Simulation summary

fluorinated α-Al2O3(0001), with 10.2 F per nm², reaction Al(NMe3)* + NMe3(g) → Al(NMe3)2* at a top Al atom (originally bonded to 3 F and 3 O), in a rebuilt form of the surface, 1.37 nm² cell | rev-vdW-DF2//r2SCAN+rVV10 (remark: not checked against measurements; a state may be metastable; the surface has many rebuilt forms, and lower ones may exist) | reaction energy for uptake of the ligand -0.32 eV
HfF₄(1̄11), reaction Hf(CH3)3* + F* + CH4(g) → Hf(CH3)4* + HF(g) at a top Hf atom (originally bonded to 6 F), 1.78 nm² surface cell | ωB97M-V//r2SCAN+rVV10 (remark: not checked against measurements) | reaction energy for uptake of the ligand 3.14 eV
BaF₂(111), reaction Ba* + F* + H2(g) → BaH* + HF(g) at a top Ba atom (originally bonded to 7 F), 1.48 nm² surface cell | rev-vdW-DF2//r2SCAN+rVV10 (remark: not checked against measurements) | reaction energy for uptake of the ligand 2.45 eV
β-ZrF₄(100) with one additional formula unit of ZrF₄, reaction Zr* + F* + NH3(g) → Zr(NH2)* + HF(g) at the added Zr atom (originally bonded to 6 F), 1.54 nm² surface cell | r2SCAN+rVV10 (remark: not checked against measurements) | reaction energy for uptake of the ligand 0.76 eV
beta-PbF₂ (111), reaction Pb* + F* + H2(g) → PbH* + HF(g) at a top Pb atom (originally bonded to 7 F), 1.35 nm² surface cell | HSE06-D3(BJ)//r2SCAN+rVV10 (remark: not checked against measurements; may include a rearrangement of the surface) | reaction energy for uptake of the ligand 1.80 eV
fluorinated monoclinic HfO₂(1̄11) surface at a F coverage of 18.3 nm⁻², reaction Hf(dmae)2* + F* + Hdmae(g) → Hf(dmae)3* + HF(g) (dmae = 2-dimethylaminoethoxide) at a top Hf atom (originally bonded to 6 F; already out on the surface, 6.3 Å from its lattice site), restructured surface, 1.31 nm² supercell | RPBE//r2SCAN+rVV10 (remark: not checked against measurements; crowded by its periodic images; includes a rearrangement of the surface; the surface has many rebuilt forms, and lower ones may exist; the surface is metastable, as it has a lower form) | reaction energy for uptake of the ligand 0.99 eV
(011̄2) surface of α-AlF₃ at its pentacoordinate site, reaction Al(dmae)2* + F* + Hdmae(g) → Al(dmae)3* + HF(g) (dmae = 2-dimethylaminoethoxide) at a top Al atom (originally bonded to 5 F), 1.92 nm² surface cell | HSE06-D3(BJ)//r2SCAN+rVV10 (remark: not checked against measurements; a state may be metastable; crowded by its periodic images) | reaction energy for uptake of the ligand 0.27 eV
CoCl2(10-14), reaction Co* + Cl* + Hdmae(g) → Co(dmae)* + HCl(g) (dmae = 2-dimethylaminoethoxide) at a top Co atom (originally bonded to 5 Cl), 1.49 nm² cell | RPBE//r2SCAN+rVV10 (remark: not checked against measurements) | reaction energy for uptake of the ligand 0.41 eV
bare bixbyite Sc2O3(111), reaction Sc(Me2amd)2* + H(Me2amd)(g) → Sc(Me2amd)3* + H* (on O) (Me2amd = N,N'-dimethylacetamidinate) at a top Sc atom (originally bonded to 5 O), 1.67 nm² cell | RPBE//r2SCAN+rVV10 (remark: not checked against measurements; a state may be metastable) | reaction energy for uptake of the ligand 1.01 eV
GaF3(01-12) at its fivefold site, reaction Ga(tfac)2* + F* + Htfac(g) → Ga(tfac)3* + HF(g) (tfac = trifluoroacetylacetonate) at a top Ga atom (originally bonded to 5 F), 2.01 nm² cell | HSE06-D3(BJ)//r2SCAN+rVV10 (remark: not checked against measurements; a state may be metastable) | reaction energy for uptake of the ligand 1.08 eV
SnF₄(001), reaction SnI3* + F* + SiI4(g) → SnI4* + SiFI3(g) at a top Sn atom (originally bonded to 6 F), 1.65 nm² surface cell | HSE06-D3(BJ)//r2SCAN+rVV10 (remark: not checked against measurements; a state may be metastable) | reaction energy for uptake of the ligand -0.83 eV
HfF4(-111), reaction Hf* + F* + Ga(NMe2)3(g) → Hf(NMe2)* + GaF(NMe2)2(g) at a top Hf atom (originally bonded to 6 F), 1.78 nm² cell | ωB97M-V//r2SCAN+rVV10 (remark: not checked against measurements) | reaction energy for uptake of the ligand 0.04 eV